In3Se2F4 [Cmce] by a learned potential, on a structure that the potential relaxed and DFT didn't → volume by a learned potential, on a structure that it relaxed and DFT didn't 19.65 Å³ per atom, formation energy by a learned potential, on a structure that it relaxed and DFT didn't -1.796 eV per atom, energy above rivals by a learned potential, on a structure that it relaxed and DFT didn't 100 meV per atom
Pb2Fe2Si2O9 [Pbcn] by r²SCAN+U → shear modulus 53 GPa, Young's modulus 133 GPa
LiHgAsS4 [I-4], (101) surface by r²SCAN+rVV10 → surface energy 0.38 J/m2
orthorhombic Sr3Ta2Si2N8 [#29] by DFT-r2SCAN → magnetic moment 0.00 μB/atom
triclinic ordered Mg0.375Cd0.625Se2 [#1] by r²SCAN+rVV10 → shear modulus 27 GPa, Young's modulus 70 GPa
Pd3Au2Cd [Cmmm] by DFT-r2SCAN → resistivity at 300 K of a square wire 8 nm wide in r2SCAN 20.6 μΩ cm
trigonal Ge2Se3 [#164] by vdW-DF-cx → formation energy -0.23 eV/atom
rhombohedral AgCuRh2O4 [#166] by r²SCAN+U → calculated least direct gap 1.25 eV
monoclinic OsSiTe [#14] by r²SCAN+rVV10 → density 10.33 g/cm³, energy above competing phases 180 meV/atom, cohesive energy 5.44 eV/atom
monoclinic Nb2V2O5 [#12] by r²SCAN+U → largest atomic moment 2.24 μB, magnetisation 0.00 T, lead of parallel spins over the best other order -188.6 meV per magnetic atom
orthorhombic Al2SiO5 [#58] by DFT-HSE06 → calculated band gap 6.86 eV [measured: band gap = 9.2 eV (andalusite, 300 K, normal-incidence specular reflectance)]
tetragonal ScZrN2 [#123] by DFT-r2SCAN → resistivity at 300 K 10.7 μΩ cm
orthorhombic BeSiB2O6 [#43], (110) face by DFT-r2SCAN → surface energy 1.15 J/m2
trigonal BeSnTe2 [#156] by DFT-HSE06 → calculated band gap 0.22 eV
tetragonal Cs2PbSi [#122], temperature: 300 by self-consistent phonons (a learned potential corrected by r²SCAN, on DFT's structure as the potential relaxed it when warm) → lowest static frequency in the superlattice at 300 K by SCPH in a potential corrected to r2SCAN 14 cm⁻¹, static frequency of the softest mode that doubles the cell at 300 K by SCPH in a potential corrected to r2SCAN 14 cm⁻¹, static frequency of the lowest optical mode at Γ at 300 K by SCPH in a potential corrected to r2SCAN 22 cm⁻¹, static frequency of the lowest optical mode at Γ, if it's polar, at 300 K by SCPH in a potential corrected to r2SCAN 22 cm⁻¹, anharmonicity σ, with zero-point motion, at 300 K by SCPH in a potential corrected to r2SCAN 0.28, vibrational free energy at 300 K by SCPH in a potential corrected to r2SCAN -86.2 meV per atom
orthorhombic OsOBr2 [#71] by r²SCAN+rVV10 → magnetic moment 0.00 μB/atom